First-principles data

1. BiBO3 (P21/c): r²SCAN Fröhlich coupling α of the holes 3.19, binding of the holes' large polaron 181.2 meV, mass of the holes' large polaron 2.442 mₑ, electronic permittivity behind the polarons 4.20, static permittivity behind the polarons 17.2, mean energy of the longitudinal polar phonons 54 meV
2. Hg8Zn7NiO16 (R-3m): r²SCANh density 9.26 g/cm³, energy above competing phases 62 meV/atom
3. NaAu2Sb2 (C2/m), (40-1) surface: r²SCAN+rVV10 surface energy 0.48 J/m2
4. HgTeSe2 (C2/m, monoclinic): r²SCAN+rVV10 shear modulus 18 GPa, Young's modulus 45 GPa
5. palladium silicide Pd5Si2 (C2/c, monoclinic), (111) surface plane: r²SCAN surface energy 1.38 J/m2
6. Zr3Rh intermetallic (I-42m, tetragonal): r²SCAN (remark: the magnetic order is undecided) largest atomic moment 0.13 μB, magnetisation 0.04 T, size of the spin polarisation at Fermi level 6 %, lead of parallel spins over the best other order 2 meV per magnetic atom
7. Zn2TeSe (R3m, rhombohedral): HSE06 calculated least direct gap 1.55 eV [observed: ZnSe0.5Te0.5 (alloy, F-43m): band gap = 2.3 eV]
8. Ac3P2S (Immm, orthorhombic), (105) surface plane: r²SCAN surface energy 0.80 J/m2
9. AgPS (Pnma, orthorhombic): DD-RSH-CAM with spin-orbit coupling calculated excess of the least direct gap over the band gap by DD-RSH-CAM 0.15 eV
10. Ca8Ta11AsO38 (P2): r²SCANh volume 13.5 Å³/atom
11. DyCu4Hg intermetallic (F-43m, cubic): r²SCAN formation energy -0.27 eV/atom
12. monoclinic zinc diarsenide: r²SCAN+rVV10 bulk modulus 63 GPa [observed: bulk modulus = 56 GPa]